Simulation summary

Crystal  Case  Theory  Remark  C_Q(⁷¹Ga) [MHz]  ηQ
a-InGaZnO4 at a low density of 5.53 g/cm³  Ga atom (bonded to 4 O; to 5 O without the defect; 2.28 Å from the defect) at an O vacancy (charge +2; the missing O was bonded to 2 Ga and 2 Zn; nearest metals Zn at 2.1 Å, Ga at 2.3 Å, Ga at 2.4 Å, Zn at 2.4 Å and Ga at 2.9 Å)  r2SCAN  such values missed their lab check; a learned potential made the glass  30.9  0.32